{"compound": "MgCdZnTe3", "space_group": "Imm2, No. 44", "method": "optPBE-vdW", "directional harmonic mean hole mass ⟨1/mh*⟩⁻¹ [m_0]": 0.261}
{"compound": "Sc2InAlN4", "space_group": "P3m1, No. 156", "method": "PBEsol", "directional harmonic mean hole mass ⟨1/mh*⟩⁻¹ [m_0]": 0.624, "Hill-averaged shear modulus GH [GPa]": 52.86, "Hill Young's modulus EH [GPa]": 142.2, "elastic constant C11 [GPa]": 237.5, "elastic constant C12 [GPa]": 121.1}